Computed values

formula	symmetry	system	functional	share of the ballistic conductance (layer 18 from the top, Si) [%]	share of the ballistic conductance (layer 19 from the top, Si) [%]	share of the ballistic conductance (layer 20 from the top, Co) [%]	share of the ballistic conductance (layer 21 from the top, Si) [%]	share of the ballistic conductance (layer 22 from the top, Si) [%]	share of the ballistic conductance (layer 23 from the top, Co) [%]
cubic cobalt disilicide	Fm-3m, No. 225	substrate-free layer, 3.07 nm thick, parallel to the (111) plane, conduction along [10-1] at 300 K, partitioned by atomic-sphere projection weights, slab of 30 atomic layers cleaved to leave Si 0.77 Å above the underlying Co plane on each face, ordered array of 8.2 O adatoms per nm² on the upper face	r²SCAN	0.9	0.9	7.0	1.0	0.9	7.5